Computed values

amorphous oxide with a metal composition of In:Ga:Zn = 1:3:2, O atom (bonded to 1 In, 1 Ga and 1 Zn; 3.42 Å from the defect) at an O vacancy holding one H (charge -1; as H on metal; the missing O was bonded to 2 Ga and 1 Zn; nearest metals Ga at 1.5 Å, Ga at 1.7 Å, Zn at 2.3 Å, Ga at 3.2 Å and Ga at 3.3 Å) by DFT-r2SCAN (remark: such values missed their lab check; a learned potential made the glass; metals trap two of the electrons, and in HSE06 such forms are almost never as stable as charge +1; the sign means little, as η is near 1) -> ¹⁷O quadrupole coupling constant (C_Q) 4.80 MHz, asymmetry parameter η of the electric field gradient tensor 0.94
amorphous indium-gallium oxide (1:1 In:Ga), O atom (of a hydroxyl; neighbours Ga at 2.06 Å (which has 5 O), In at 2.24 Å (4 O), In at 2.30 Å (5 O); H at 0.977 Å; 0.98 Å from the defect) at interstitial H (charge -1; as a hydroxyl; nearest metals Ga at 2.6 Å, In at 2.7 Å, In at 2.9 Å, In at 2.9 Å and Ga at 2.9 Å) by HSE06 on r2SCAN geometries (remark: such values missed their lab check; a learned potential made the glass; metals trap two of the electrons, and in HSE06 such forms are almost never as stable as charge +1) -> ¹⁷O quadrupole coupling constant (C_Q) -6.22 MHz, asymmetry parameter η of the electric field gradient tensor 0.17
amorphous Ga-Zn oxide (Ga:Zn = 1:5), O atom (neighbours Zn at 1.87 Å (which has 3 O), Zn at 1.89 Å (4 O), Zn at 1.89 Å (4 O), Zn at 2.20 Å (5 O); 3.66 Å from the defect) at an O vacancy (charge +2; the missing O was bonded to 4 Zn; nearest metals Zn at 2.3 Å, Zn at 2.4 Å, Zn at 2.6 Å, Zn at 3.3 Å and Zn at 3.4 Å) by HSE06 on r2SCAN geometries (remark: such values missed their lab check; a learned potential made the glass) -> ¹⁷O quadrupole coupling constant (C_Q) 3.49 MHz, asymmetry parameter η of the electric field gradient tensor 0.39
am-Ga2O3, O atom (bonded to 3 Ga; 2.68 Å from the defect) at interstitial H (charge +1; as a hydroxyl; nearest metals Ga at 2.3 Å, Ga at 2.4 Å, Ga at 2.7 Å, Ga at 2.7 Å and Ga at 3.0 Å) by LAK on r2SCAN geometries (remark: such values missed their lab check; a learned potential made the glass) -> ¹⁷O quadrupole coupling constant (C_Q) 5.20 MHz
amorphous indium-gallium oxide (1:5 In:Ga), O atom (bonded to 4 Ga at 1.83 to 2.23 Å), sample 5, generated by quenching, no defect introduced by r2SCAN with semicore states (remark: such values missed their lab check; a learned potential made the glass) -> ¹⁷O quadrupole coupling constant (C_Q) -4.66 MHz
amorphous In-Ga oxide (In:Ga = 2:1), O atom (bonded to 3 In and 1 Ga; 2.78 Å from the defect) at an O vacancy holding one H (charge +1; as H on metal; the missing O was bonded to 2 In and 1 Ga; nearest metals Ga at 1.9 Å, In at 2.1 Å, In at 2.4 Å, Ga at 3.0 Å and In at 3.1 Å) by HSE06 on r2SCAN geometries (remark: such values missed their lab check; a learned potential made the glass) -> ¹⁷O quadrupole coupling constant (C_Q) 2.53 MHz
amorphous oxide with a metal composition of In:Ga:Zn = 2:3:1, O atom (bonded to 2 In and 2 Ga; 2.70 Å from the defect) at an O vacancy with one H 2.6 Å away (charge -1; as H on metal; the missing O was bonded to 3 In; the metals nearest to the vacant site are In at 1.5 Å, In at 2.0 Å, In at 2.3 Å, Ga at 3.1 Å and Zn at 3.2 Å) by HSE06 on r2SCAN geometries (remark: such values missed their lab check; a learned potential made the glass; metals trap two of the electrons, and in HSE06 such forms are almost never as stable as charge +1) -> ¹⁷O quadrupole coupling constant (C_Q) 4.48 MHz
amorphous oxide with a metal composition of In:Ga:Zn = 2:1:2, O atom (bonded to 2 Ga and 2 Zn; 3.93 Å from the defect) at an O vacancy with one H 2.3 Å away (charge -1; as H on metal; the missing O was bonded to 2 In and 1 Zn; the metals nearest to the vacant site are In at 1.6 Å, In at 1.8 Å, Zn at 2.3 Å, Zn at 2.8 Å and Zn at 3.3 Å) by LAK on r2SCAN geometries (remark: such values missed their lab check; a learned potential made the glass; metals trap two of the electrons, and in HSE06 such forms are almost never as stable as charge +1) -> ¹⁷O quadrupole coupling constant (C_Q) 1.52 MHz
amorphous gallium-zinc oxide (2:1 Ga:Zn), O atom (bonded to 3 Ga; 3.24 Å from the defect) at an O vacancy (charge +2; the missing O was bonded to 2 Ga and 1 Zn; nearest metals Zn at 1.9 Å, Ga at 2.5 Å, Ga at 2.8 Å, Ga at 2.8 Å and Ga at 3.2 Å) by LAK on r2SCAN geometries (remark: such values missed their lab check; a learned potential made the glass) -> ¹⁷O quadrupole coupling constant (C_Q) 4.88 MHz
amorphous gallium-zinc oxide (1:1 Ga:Zn), O atom (bonded to 1 Ga and 2 Zn at 1.79 to 1.92 Å), sample 6, generated by quenching, no defect introduced by LAK on r2SCAN geometries (remark: such values missed their lab check; a learned potential made the glass) -> ¹⁷O quadrupole coupling constant (C_Q) 4.90 MHz
amorphous indium-gallium oxide (3:1 In:Ga), O atom (bonded to 3 In and 1 Ga at 1.86 to 2.39 Å), sample 7, generated by quenching, no defect introduced by LAK on r2SCAN geometries (remark: such values missed their lab check; a learned potential made the glass) -> ¹⁷O quadrupole coupling constant (C_Q) -3.84 MHz
amorphous indium-zinc oxide (1:5 In:Zn), O atom (bonded to 3 In and 1 Zn; 3.39 Å from the defect) at an O vacancy (charge 0; the missing O was bonded to 1 In and 3 Zn; nearest metals In at 2.1 Å, Zn at 2.2 Å, Zn at 2.5 Å, Zn at 2.7 Å and Zn at 3.1 Å) by HSE06 on r2SCAN geometries (remark: such values missed their lab check; a learned potential made the glass; it may ionize in a larger cell; the sign means little, as η is near 1) -> ¹⁷O quadrupole coupling constant (C_Q) -2.63 MHz
amorphous indium-zinc oxide (2:1 In:Zn), O atom (bonded to 3 In and 1 Zn at 1.96 to 2.42 Å), sample 8, generated by quenching, no defect introduced by r2SCAN with semicore states (remark: such values missed their lab check; a learned potential made the glass; the sign means little, as η is near 1) -> ¹⁷O quadrupole coupling constant (C_Q) -2.52 MHz
amorphous oxide with a metal composition of In:Ga:Zn = 3:2:1, O atom (bonded to 2 In, 1 Ga and 1 Zn; 3.26 Å from the defect) at an O vacancy with one H 6.8 Å away (charge +1; as H on metal; the missing O was bonded to 2 In, 1 Ga and 1 Zn; the metals nearest to the vacant site are Zn at 1.9 Å, In at 1.9 Å, Ga at 2.3 Å, In at 2.5 Å and In at 3.4 Å) by LAK on r2SCAN geometries (remark: such values missed their lab check; a learned potential made the glass; includes a lasting rearrangement of the glass) -> ¹⁷O quadrupole coupling constant (C_Q) 4.34 MHz
amorphous gallium-zinc oxide (5:1 Ga:Zn), O atom (bonded to 3 Ga; 2.75 Å from the defect) at an O vacancy (charge +2; the missing O was bonded to 3 Ga; nearest metals Ga at 1.7 Å, Ga at 2.4 Å, Ga at 2.7 Å, Ga at 2.9 Å and Ga at 3.2 Å) by DFT-r2SCAN (remark: such values missed their lab check; a learned potential made the glass) -> ¹⁷O quadrupole coupling constant (C_Q) 6.15 MHz, asymmetry parameter η of the electric field gradient tensor 0.48
amorphous Ga-Zn oxide (Ga:Zn = 1:2), O atom (bonded to 1 Ga and 2 Zn; 3.56 Å from the defect) at interstitial H (charge +1; as a hydroxyl; nearest metals Zn at 2.3 Å, Zn at 2.5 Å, Ga at 2.6 Å, Zn at 2.8 Å and Zn at 2.9 Å) by HSE06 on r2SCAN geometries (remark: such values missed their lab check; a learned potential made the glass) -> ¹⁷O quadrupole coupling constant (C_Q) 4.91 MHz
amorphous oxide with a metal composition of In:Ga:Zn = 5:1:6, O atom (bonded to 2 In and 2 Zn; 2.70 Å from the defect) at an O vacancy with one H 2.7 Å away (charge -1; as H on metal; the missing O was bonded to 1 In, 1 Ga and 1 Zn; the metals nearest to the vacant site are Ga at 1.6 Å, Zn at 1.7 Å, In at 2.3 Å, Zn at 3.2 Å and Zn at 3.7 Å) by LAK on r2SCAN geometries (remark: such values missed their lab check; a learned potential made the glass; it may ionize in a larger cell; metals trap two of the electrons, and in HSE06 such forms are almost never as stable as charge +1; the sign means little, as η is near 1) -> ¹⁷O quadrupole coupling constant (C_Q) 2.95 MHz
amorphous indium-gallium oxide (1:2 In:Ga), O atom (neighbours Ga at 1.88 Å (which has 4 O), Ga at 1.93 Å (4 O), In at 2.15 Å (5 O); 2.35 Å from the defect) at interstitial H (charge -1; as H on metal; nearest metals Ga at 1.6 Å, Ga at 1.8 Å, Ga at 2.9 Å, Ga at 3.1 Å and In at 3.2 Å) by LAK on r2SCAN geometries (remark: such values missed their lab check; a learned potential made the glass; usually not the lowest form at this charge; includes a lasting rearrangement of the glass) -> ¹⁷O quadrupole coupling constant (C_Q) 3.87 MHz, asymmetry parameter η of the electric field gradient tensor 0.46
amorphous oxide with a metal composition of In:Ga:Zn = 1:3:6, O atom (bonded to 4 Zn; 3.22 Å from the defect) at interstitial H (charge -1; as a hydroxyl; nearest metals Zn at 2.4 Å, Ga at 2.4 Å, Zn at 2.5 Å, Zn at 2.6 Å and Ga at 2.6 Å) by DFT-r2SCAN (remark: such values missed their lab check; a learned potential made the glass; metals trap two of the electrons, and in HSE06 such forms are almost never as stable as charge +1; includes a lasting rearrangement of the glass; the sign means little, as η is near 1) -> ¹⁷O quadrupole coupling constant (C_Q) -2.42 MHz, asymmetry parameter η of the electric field gradient tensor 0.93
am-In2O3, O atom (bonded to 4 In; 3.42 Å from the defect) at an O vacancy with one H 3.8 Å away (charge -1; as H on metal; the missing O was bonded to 3 In; the metals nearest to the vacant site are In at 1.8 Å, In at 1.9 Å, In at 2.2 Å, In at 3.5 Å and In at 3.5 Å) by DFT-r2SCAN (remark: such values missed their lab check; a learned potential made the glass; it may ionize in a larger cell; metals trap two of the electrons, and in HSE06 such forms are almost never as stable as charge +1) -> ¹⁷O quadrupole coupling constant (C_Q) 1.52 MHz, asymmetry parameter η of the electric field gradient tensor 0.56
amorphous oxide with a metal composition of In:Ga:Zn = 3:1:1, O atom (bonded to 3 In and 1 Ga; 3.08 Å from the defect) at an O vacancy holding one H (charge -1; as H on metal; the missing O was bonded to 4 In; nearest metals In at 2.2 Å, In at 2.3 Å, In at 2.5 Å, In at 2.6 Å and Ga at 3.5 Å) by DFT-r2SCAN (remark: such values missed their lab check; a learned potential made the glass; it may ionize in a larger cell; metals trap two of the electrons, and in HSE06 such forms are almost never as stable as charge +1) -> ¹⁷O quadrupole coupling constant (C_Q) -1.70 MHz, asymmetry parameter η of the electric field gradient tensor 0.86
amorphous In-Ga-Zn oxide (In:Ga:Zn = 1:4:1), O atom (bonded to 1 In, 1 Ga and 2 Zn; 3.13 Å from the defect) at interstitial H (charge -1; as a hydroxyl; nearest metals Ga at 2.4 Å, Ga at 2.6 Å, Zn at 2.7 Å, Ga at 2.8 Å and In at 3.0 Å) by HSE06 on r2SCAN geometries (remark: such values missed their lab check; a learned potential made the glass; it may ionize in a larger cell; metals trap two of the electrons, and in HSE06 such forms are almost never as stable as charge +1) -> ¹⁷O quadrupole coupling constant (C_Q) 2.39 MHz
melt-quenched amorphous InGaZnO4 (quench rate 3 K/ps), O atom (bonded to 1 In, 1 Ga and 1 Zn; 2.61 Å from the defect) at interstitial H (charge -1; as a hydroxyl; nearest metals Ga at 2.3 Å, Zn at 2.4 Å, Zn at 2.5 Å, Zn at 2.6 Å and In at 2.6 Å) by LAK on r2SCAN geometries (remark: such values missed their lab check; a learned potential made the glass; it may ionize in a larger cell; metals trap two of the electrons, and in HSE06 such forms are almost never as stable as charge +1) -> ¹⁷O quadrupole coupling constant (C_Q) 3.66 MHz
amorphous oxide with a metal composition of In:Ga:Zn = 3:1:2, O atom (bonded to 4 In; 3.18 Å from the defect) at interstitial H (charge -1; as a hydroxyl; nearest metals Zn at 2.6 Å, In at 2.8 Å, Ga at 2.8 Å, In at 2.8 Å and Zn at 2.9 Å) by HSE06 on r2SCAN geometries (remark: such values missed their lab check; a learned potential made the glass; it may ionize in a larger cell; metals trap two of the electrons, and in HSE06 such forms are almost never as stable as charge +1) -> ¹⁷O quadrupole coupling constant (C_Q) 3.66 MHz